Calculated properties

cubic cobalt disilicide (Fm$\bar{3}$m), Ga diffusion via vacancies, replacing silicon, with a silicon-site vacancy as its partner by DFT-r2SCAN (remark: not checked against measurements; a structure wasn't relaxed in its final electronic state; a saddle isn't fully relaxed; an upper bound; activation energies built on it missed their lab check) -> migration barrier in all three dimensions 1.61 eV, maximum saddle-point energy of the dopant-moving jumps, with the lowest dopant–vacancy pair as zero 1.16 eV
hexagonal molybdenum phosphide (P$\bar{6}$m2), Nb diffusion via vacancies, replacing molybdenum, with a molybdenum-site vacancy as its partner by optB86b-vdW on r²SCAN geometries (remark: not checked against measurements; a structure wasn't relaxed in its final electronic state; activation energies built on it missed their lab check) -> barrier to migration parallel to the (001) plane 4.03 eV, upper bound on the migration barrier for three-dimensional diffusion 5.47 eV, maximum saddle-point energy of the dopant-moving jumps, with the lowest dopant–vacancy pair as zero 3.83 eV
magnesia, migration of the Ar interstitial, path: the lowest for long-range travel, charge 0 by DFT-PBEsol (remark: not checked against measurements) -> migration energy ΔE$_m$ 0.46 eV
cubic platinum dialuminide (Fm$\bar{3}$m), Si diffusion via vacancies, replacing aluminum, with an aluminum-site vacancy as its partner by PBEsol on r²SCAN geometries (remark: not checked against measurements; activation energies built on it missed their lab check) -> migration barrier in all three dimensions 1.44 eV, maximum saddle-point energy of the dopant-moving jumps, with the lowest dopant–vacancy pair as zero 1.44 eV